* low-density non-crystalline InGaZnO4 (mass density 5.24 g/cm³), Zn atom (bonded to 3 O at 1.89 Å), quenched sample no. 4, free of defects: r2SCAN with semicore states (remark: such values missed their lab check; a learned potential made the glass) quadrupole coupling C_Q of ⁶⁷Zn 58.3 MHz